Simulation summary

When Co₃Cu₈Ni (P3m1) is calculated with r²SCAN, the volume per atom is 11 Å^3/atom. We ran rev-vdW-DF2 on N₂O₁₃Sn₄ (P2₁) and found that its calculated E_gap is 1.3 eV. When CoPrSn₂ (P2₁/m) is calculated with r²SCAN, the crystal density is 7.78 g cm⁻³, the energy relative to competing phases is 42 meV/atom and the total density of states (TDOS) at EF is 0.23 per eV per atom. When seifertite (O₂Si) is calculated with r²SCAN, the calculated E_gap is 6.7 eV. As measured, O2Si (quartz, P3121) has a band gap of 9.0 eV (approximate).